Computed values

Q: What does r2SCAN give for Ge11C (space group P3m1) (+0.8% biaxial strain in the (0001) plane)?
A: The lattice parameter along the a axis is 3.939 Å, the c lattice constant is 19.08 Å, the density is 5.251 g cm⁻³, the average nearest-neighbor distance is 2.348 Å, the shortest bond length from C to its first coordination sphere is 1.988 Å and the longest C–neighbour distance in the first coordination sphere is 1.988 Å.